Computed values

formula & symmetry & case & theory & remark & result \\
\hline
bare W(110) & - & reaction MoOF4 → MoF4* + O* at a full inhibitor layer of acetic acid (bound by AcOH → C2H3O2* + ½ H2; 7.4 per nm²), less one molecule per cell,, 1.48 nm² cell & r2SCAN+rVV10 & the inhibitors move aside, over an unknown barrier & Bader partial charge on the reacting Mo atom in the transition-state structure 2.38 e; Bader partial charge on the reacting O atom in the transition-state structure -1.18 e \\
β-Si3N4 & P63/m & vacancy of N next to interstitial H, charge +1, spin 1/2, on the N site with 3 Si at a mean 1.73 Å, about Cs symmetry, nucleus: N with 3 Si at 1.71 to 1.75 Å, 1.71 Å from the atom with the most spin, mean of 2 alike & HSE & this charge is never the stable one & l = 1 component of the spin population in the atom's PAW sphere 0.024 electrons \\
monoclinic Ga$_2$O$_3$ & - & $\mathrm{S_{O}}$, in its lowest form at each charge & DD-r2SCAN & not checked against measurements & transition level (+2/0) above E$_v$ 2.19 eV; pressure derivative of the (+2/0) level position above the valence-band maximum 2 meV/GPa; pressure coefficient of E$_C$ − ε(+2/0) 43 meV/GPa \\
F dopant at the O site of amorphous In-Ga-O with cation ratio In:Ga = 2:1 & - & at an O site originally bonded to Ga at 1.83 Å, In at 2.03 Å, In at 2.11 Å, Fermi level at the conduction band minimum, against ½F2 and ½O2 & r²SCAN & a learned potential made the glass; not checked against measurements; one site in one model & E^f (q = +1) -1.17 eV \\
gamma-Nb4N3 & I4/mmm & r2SCAN structure & HSE & - & ballistic-limit conductance per cross-sectional area, current crossing the (001) plane 0.532 ×10¹⁵ S/m²; ballistic-limit conductance per cross-sectional area, current crossing the (100) plane 0.750 ×10¹⁵ S/m²; ballistic-limit conductance per cross-sectional area, current crossing the (110) plane 0.713 ×10¹⁵ S/m²; ballistic-limit conductance per cross-sectional area, current crossing the (101) plane 0.741 ×10¹⁵ S/m²; ballistic-limit conductance per cross-sectional area, current crossing the (111) plane 0.722 ×10¹⁵ S/m² \\
Pca2₁ HfO$_2$ & - & (001) film at +3% biaxial strain, single domain, axis 1 the long one and 3 along the polarization as counted from fluorite & GGA-PBEsol & not checked against measurements & elastic constant C$_{11}$ 166 GPa; elastic constant C$_{22}$ 349 GPa; elastic constant C$_{33}$ 334 GPa; elastic constant C$_{23}$ 98 GPa; elastic constant C$_{13}$ 45 GPa; elastic constant C$_{12}$ 34 GPa \\
gaseous PtI⁺ & - & triplet, cation of: platinum monoiodide & r2SCAN-D4//ωB97X-D3(BJ) & the singlet is spin-contaminated, so the true gap is probably about twice this; the ion may have a lower form & ΔE$_{elec}$(singlet − triplet) 0.10 eV \\
antipolar orthorhombic (Pbca) HfO2 with Zr on 25% of the cation sites, with the dopants filling adjacent cation planes in turn, normal to the polar phase's c axis & - & stress-free, Hf24Zr8O64 cell & HSE06 on r2SCAN+rVV10 geometries & not checked against measurements & ΔE$_{HOMO}$ relative to the polar Pca2_1 phase, aligned at the anions -0.12 eV; conduction-band-minimum shift from the polar Pca21 phase's value, anion-aligned -0.14 eV \\
Si$_3$Ge (P-4m2) with a substitutional In concentration of 3.8×10²⁰/cm³ (1.04% of Si lattice sites) & - & ordered alloy, periodic array of neutral dopants, site beside 2 Si and 2 Ge, at the undoped r2SCAN lattice, site symmetry mm2, no spin-orbit coupling & r²SCAN & not checked against measurements; another form is close in energy, and other methods may prefer it & energy of the conduction valley at 0.33 of the way from Γ to Z relative to the band edge (undoped host) 0.189 eV; change on doping in the energy of the conduction valley at 0.33 of the way from Γ to Z relative to the band edge 0.004 eV \\
gaseous MoHF5 & - & name: pentafluorohydridomolybdenum & ωB97M-V//ωB97X-D3(BJ) & not checked against measurements & vertical IP 12.99 eV; adiabatic ionization energy (AIE) including structural rearrangement of the cation 7.88 eV; E(neutral) − E(anion) with both at the neutral equilibrium geometry 3.06 eV; adiabatic electron affinity (EA_a) 3.83 eV; vertical photodetachment energy of the anion 4.50 eV \\
amorphous In$_2$O$_3$ (a-In$_2$O$_3$) & - & O atom (bonded to 3 In; to 4 In without the defect; 3.81 Å from the defect) at an O vacancy (charge 0; the missing O was bonded to 4 In; nearest metals In at 1.6 Å, In at 1.8 Å, In at 2.2 Å, In at 2.5 Å and In at 3.6 Å) & r²SCAN & not checked against measurements; a learned potential made the glass; with the core hole its sign may differ & O 1s binding energy shift in the initial-state approximation, relative to the O mean in the pristine film -0.28 eV; O 1s binding energy shift in the initial-state approximation, relative to the same atom without the defect -0.57 eV \\
product complex of the gas-phase ligand exchange Al(CH3CH(CH3)O)(CH3)2 + Zn(C2H5)2 → Al(C2H5)(CH3)2 + Zn(CH3CH(CH3)O)(C2H5) & - & singlet & PW6B95-D3(BJ)//ωB97X-D3(BJ) & not checked against measurements & ΔH(298 K) relative to separated reactants -90.3 kJ mol⁻¹ \\
bare TiN(100) slab & - & reaction Zr(NMe2)4 → C8H23N4Zr* + H* (by C-H scission, on the surface's metal atoms; Zr(NMe2)4 = tetrakis(dimethylamido)zirconium) at a full inhibitor layer of bis(dimethylamino)dimethylsilane (bound by SiMe2(NMe2)2 → SiC4H12N* + C2H6N*; 1.1 per nm²), less one molecule per cell,, 1.78 nm² cell, gas at 10 Pa & transition-state theory on r2SCAN+rVV10 & not checked against measurements; its electronic state is in doubt; with estimated vibrations & Arrhenius activation energy of the surface reaction starting from the adsorbed state at 250 °C 1.32 eV; log10 of the prefactor of the reaction from the adsorbed state in s⁻¹ at 250 °C 13.1; log10(k/s⁻¹) from the adsorbed state at 250 °C 0.4; log k$_b$ (base 10, backward reaction, s⁻¹) at 250 °C 5.6; log10 γ (γ = reaction probability per collision) at 250 °C 0.0 \\
aqueous [Cu(C2H3O2)(H2O)5]⁺ & - & octahedral, doublet, ligand bound by 1 carboxyl O; ligand, in any protonation state: acetate & ωB97M-V/SMD//B3LYP-D4 with no outer waters & - & Wiberg bond index (WBI) for Cu–O(carboxyl) 0.26; min. Cu–O(aqua) Wiberg bond order (WBO) 0.06; highest WBI among the Cu–H2O bonds 0.19 \\
B1-phase AlN with Y occupying 8.33% of cation sites & - & stress-free, one quasi-random Al44Y4N48 cell & r2SCAN+rVV10 & - & mean Bader charge on Al atoms 2.53 e; mean Bader charge on Y atoms 1.97 e; mean Bader charge on N atoms -2.48 e \\
the gas-phase reaction AsPhCl2 → AsCl2 + Ph & - & - & a collision-limit estimate on ωB97M-V//PBE0-D3(BJ) & not checked against measurements & upper bound on log10(k∞/s⁻¹) at 200 °C -13.9; upper bound on log10(k∞/s⁻¹) at 300 °C -8.1; upper bound on log10(k∞/s⁻¹) at 400 °C -4.0 \\